non-crystalline Al2O3 with OH, rearranged, then with added HF at an areal density of 1.8 nm⁻², recoil ejection of AlF2 from the surface, kick along the outward normal to the group AlF2 as a whole, which has 2 Al-O bonds to the surface and whose Al lies 1.68 Å below the highest atom, 1.11 nm² cell at 0 K, one trajectory after a recoil of 18.77 eV, the departing fragment being the kicked atoms with any ligands that hung on them, less any that have broken away by r2SCAN molecular dynamics (remark: may be off, as the trajectory didn't conserve energy well; a learned potential made the glass) => restoring force acting on the outgoing fragment, t = 7.25 fs 4.06 eV/Å, restoring force acting on the outgoing fragment, t = 14.61 fs 4.77 eV/Å, restoring force acting on the outgoing fragment, t = 22.21 fs 4.59 eV/Å, restoring force acting on the outgoing fragment, t = 30.25 fs 4.20 eV/Å, restoring force acting on the outgoing fragment, t = 40.46 fs 3.76 eV/Å, restoring force acting on the outgoing fragment, t = 50.96 fs 3.47 eV/Å
α-cristobalite SiO2(101) with 4.9 single silanols per nm², gain peak (mostly the C-O stretch of CO bonded to Mo; the highest in wavenumber of 4 such) in the infrared difference spectrum (after less before, reacting groups only, field normal to the surface, 20 cm-1 line width) of the step Mo(CO)6 → Mo(CO)5* + CO, 1.6 nm² cell by r2SCAN+rVV10 (remark: such values missed their lab check in r2SCAN+rVV10; the product may have lower forms) => harmonic wavenumber 2137 cm⁻¹
gas-phase ligand-exchange reaction Al(C2H5)3 + SiCl(CH3)3 → Al(C2H5)2Cl + Si(CH2CH3)(CH3)3 by ωB97X-D3(BJ) => new Al–Cl bond length in the first product 2.11 Å, first-product Mayer bond order for the newly created Al–Cl bond 1.14, q_Hirshfeld(Al) in product 1 0.56 e, new Si–C bond length in the second product 1.88 Å, Mayer's bond order for the new silicon-carbon bond in the second-listed product 1.07, Hirshfeld atomic charge of Si in the second reaction product 0.38 e
monoclinic Ga2O3, Ti-O pair (Ti_Ga–O_i), charge -1, on the Ga site with 6 O at 1.94 to 2.07 Å, atom: Ga with 5 O at 1.89 to 1.93 Å, 1.9 Å from the defect by r2SCAN ΔSCF (remark: such values missed their lab check, which had only other elements) => Ga 2p core-level shift relative to the same site in the perfect crystal -0.87 eV, Ga 2p core-level shift with respect to the site-averaged pristine bulk value -0.83 eV, initial-state Ga 2p binding-energy shift with respect to the corresponding site in the pristine crystal -0.85 eV, core-hole screening component of the gallium 2p XPS chemical shift vs. the same crystallographic site in the defect-free crystal -0.02 eV
hydroxyl-covered monoclinic HfO2(001) with 7.6 bridged OH groups per nm², band of the antisymmetric Hf-O stretch of OH bonded to two Hf (one mode per cell) at the reacting site after the step O-H* + O-MoO2Cl* → (O)2MoO2* + HCl (earlier: MoO2Cl2 binds at O-H and loses Cl as HCl), 1.1 nm² cell by PBEsol (remark: not checked against measurements; the product may have lower forms; less sure, as it couples to atoms that were held; rough, from few k-points) => integrated IR absorption intensity per cell, summed over both in-plane polarisations 190 km/mol
ordered In0.75Al0.25As (space group P-43m), Er substitutional on In, an ordered alloy, with the pure elements as reservoirs by rev-vdW-DF2 with HSE06 band edges (remark: the guest's 4f shell is frozen; not checked against measurements) => defect formation enthalpy with the Fermi energy at midgap -0.94 eV, ground-state defect charge for EF − EV = Eg/2 0.00 e
Si (space group Fd-3m), Pd_i at the core of the undissociated 60° dislocation, Burgers vector 1/2⟨110⟩, line along ⟨110⟩, glide plane (111), core structure: glide set, with a 5/7 ring and its core atoms paired along the line, one defect per 15.4 Å of line by HSE06 on r2SCAN geometries (remark: the same calculation in r2SCAN missed its lab check) => binding energy to the dislocation (positive = attractive) at a Fermi level 0.23 eV above the VBM 0.96 eV, binding energy to the dislocation (positive = attractive) at a Fermi level 0.73 eV above the VBM 0.96 eV
platinum adatom on zinc (0001) by r2SCAN+rVV10 (remark: the adatom is metastable, as it's lower once it enters or rearranges the surface) => energy change upon incorporation by exchange with a surface atom -1.970 eV
zinc-blende GaSb (space group F-43m), O substitutional on Sb, net spin 1 μB at charge 0 and 0 μB at charge -1, in a metastable form at charge -1 by r²SCAN (remark: one charge is never the lowest (negative U); such values missed their lab check) => Franck–Condon shift dFC in charge state 0, from the geometry of charge state -1 0.25 eV, mean number of phonons emitted (Huang–Rhys factor) on relaxing in charge state 0 from the charge -1 geometry 26, energy of the effective phonon mode at charge 0, 1D configuration coordinate for the 0/-1 transition 9 meV, Franck–Condon shift dFC in charge state -1, from the geometry of charge state 0 0.18 eV, mean number of phonons emitted (Huang–Rhys factor) on relaxing in charge state -1 from the charge 0 geometry 18, energy of the effective phonon mode at charge -1, 1D configuration coordinate for the 0/-1 transition 10 meV
(111) surface of TiN with a full oxygen overlayer where the next nitrogen layer would lie and hydrogen on every third oxygen atom, Si atom (in Cl5Si2; bonded to 3 Cl and Si) of the adsorbed product of the step O-H* + Si2Cl6 → O-Si(SiCl3)Cl2* + HCl (SiCl3 = trichlorosilyl), coverage 1.08 per nm² by PBEsol ΔSCF on r2SCAN+rVV10 geometries (remark: not checked against measurements; an idealized termination; the product may have lower forms) => Si 2p3/2 binding energy shift with respect to Si bound to 3 Cl and another Si in gaseous Si2Cl6 (adsorbate-free surface's work function added) -2.53 eV
wurtzite AlN (space group P63mc), Ge on Al's site next to a vacancy of N, net spin 1 μB at charge -1 and 0 μB at charge -2, in a metastable form at charge -1 by DD-r2SCAN (remark: one charge is never the lowest (negative U); a lower electronic state was found; such values missed their lab check) => vertical emission energy for radiative electron capture at charge state -1 0.90 eV, Franck-Condon photoionization energy for electron release from charge -2 2.96 eV, Eem for hole capture at q = -2 (vertical, if radiative) 3.69 eV, optical ionization energy (vertical) for hole detrapping from charge -1 5.75 eV
alpha-quartz GeO2, F-vacancy pair (F_O–v_O), charge 0, spin 1/2, about C1 symmetry, nucleus: O with 2 Ge at 1.73 to 1.79 Å, 1.79 Å from the atom with the most spin by DD-PBE0 on HSE06 geometries (remark: this charge is never the stable one) => ¹⁷O A_iso -60.8 MHz, axial component of the ¹⁷O hyperfine tensor, (A∥ − A_iso)/2 -8.71 MHz, e²qQ/h for ¹⁷O -7.81 MHz, ∫(ρ↑ − ρ↓) dV over the atom's Voronoi cell 0.054 electrons
clean Ir(111), Si atom (in C4H12N2Si; bonded to 2 N, and to 2 Ir of the surface) of reacted SiH2(NMe2)2 (split into C4H12N2Si (on Ir) and 2 × H (on Ir)), coverage 0.98 per nm² by PBEsol ΔSCF on r2SCAN+rVV10 geometries (remark: not checked against measurements; other products may be lower) => core-level Si 2p3/2 binding-energy shift (relative to Si bonded to 2 H and 2 N in gaseous SiH2(NMe2)2, after adding the adsorbate-free surface's work function) -0.63 eV
CH3CH(CH3)OH(ads) → CH3C(CH3)OH(ads) + H(ads) on Rh(111) at a CH2CHCH2 precoverage of 3.0 nm⁻², 1.01 nm² cell by harmonic transition-state theory on RPBE//rev-vdW-DF2 (remark: may be too fast, as any rise to the separated fragments isn't counted; the reactant is unbound in this method, so this means little) => log10 of the forward rate constant in s⁻¹ at 200 °C -5.6, log10 of the forward rate constant in s⁻¹ at 300 °C -2.6, log10 of the forward rate constant in s⁻¹ at 400 °C -0.5
reaction MoI4* + Si* -> MoI3* + SiI* on silicon-terminated Mo3Si(110) precovered with 8.9 Si/nm², 1.35 nm² cell by rev-vdW-DF2 (remark: this method missed its lab check on clean surfaces' barriers; the clean surface's value is doubtful) => coverage-induced shift of the transition-state energy from its clean-surface value, both relative to the gas phase 1.60 eV
tetragonal SrTiO3 (space group I4/mcm), Ag substitutional on Ti, net spin 1 μB at charge 0 and 2 μB at charge -1 by DD-r2SCAN (remark: one charge is never the lowest (negative U); depends on the cell's size; may include a distortion of the host itself; such values missed their lab check) => vertical emission energy for radiative electron capture at charge state 0 1.54 eV, Franck-Condon photoionization energy for electron release from charge -1 3.67 eV, Eem for hole capture at q = -1 (vertical, if radiative) 0.08 eV, optical ionization energy (vertical) for hole detrapping from charge 0 2.21 eV